DFT results

rhombohedral CaCO3 (0001) deposited on cubic BAs (110) by r²SCAN+rVV10 → work of separation 0.92 J/m2, shortest interatomic distance across the interface 1.50 Å, interface dipole barrier -1.66 eV